Formula & Space group & Case & Method & Remark & Result \\
\hline
monoclinic BaSe$_2$O$_5$ & #15 & 2D sheet, thickness of 2 layers & LDA & - & ionisation energy 6.5 eV \\
orthorhombic ordered Sn$_{0.25}$Ge$_{0.75}$ & #25 & neutral tin-site vacancy, Sn-rich limit, 32-atom supercell & r²SCAN & - & defect formation energy 2.3 eV \\
tetragonal Pt$_2$CoFe & #139 & - & PBEsol+SOC & - & DOS within ~0.2 eV of E$_F$ 0.757 states/eV per atom; maximum spin magnetic moment on a single atom 2.931 μB; largest magnitude of the atomic orbital moment μ$_L$ 0.084 μB \\
orthorhombic Y$_5$Ge$_3$ & #69 & zinc-for-germanium substitution (9-fold site), 1 of 12 replaced & r²SCAN & - & DOS within ~0.4 eV of E$_F$ 0.864 states/eV per atom \\
Sr4Ag & Fdd2 & (010) surface, 7.5 Å film & GGA-PBEsol & - & γ$_{surf}$ 0.5 J m-2 \\
tetragonal Mn$_2$VNb & #123 & - & SevenNet-0 (machine-learned potential) & - & heat of formation -0.2 eV/atom \\
A15 V$_3$Si & - & arsenic-for-silicon substitution, 1 of 8 replaced & r²SCAN & - & unit-cell parameter a 4.682 Å; mean dopant-site bond length (CN = 12) 2.643 Å; lattice volume change on a per-atom basis 0.265 % \\
trigonal In$_2$Rh$_3$Mg & #164 & lead-for-indium substitution, 1 of 12 replaced & HISS & - & DOS within ~0.4 eV of E$_F$ 0.195 states/eV per atom \\
D022 Al$_3$Nb & - & tantalum-for-aluminum substitution (site 2 of 2), 1 of 27 replaced & r²SCAN & - & DOS within ~0.4 eV of E$_F$ 0.261 states/eV per atom \\
tetragonal IrUSi$_3$ & #107 & neutral uranium-site vacancy, 25-atom host supercell, chemical potentials taken from the elemental phases & optB86b-vdW & doubtful: it includes the strain energy of another functional's geometry & defect formation energy 2.4 eV \\
Cu6Ag4ZnCd & Amm2 & - & GGA-PBEsol & - & heat of formation 0.1 eV/atom \\
monoclinic Zn$_2$Cd$_5$Se$_7$ & #8 & arsenic-for-selenium substitution (site 1 of 7), 1 of 21 replaced & PBEsol+D3 & doubtful: it includes the strain energy of another functional's geometry & substitution energy E$_{sub}$ 1.9 eV \\